DFT results

We ran hybrid DFT (HSE06) on a (010) slab of InCaBr3 (approx. thickness 14 Å, Tl instead of the outermost In) and found that its electron affinity is 2.4 eV. When a (0001) slab of hexagonal LaH3O3 (9.5 Å slab) is calculated with DFT-PBEsol, the electron affinity is 1.6 eV. When a (1 0 0) slab of aluminum arsenate [Cmmm] (6.0 Å slab) is calculated with DFT (LDA), the electron affinity is 8.2 eV. When the (110) surface of CsBH4 [F-43m] (12.8 Å film) is calculated with DFT (LDA), the electron affinity is 1.2 eV.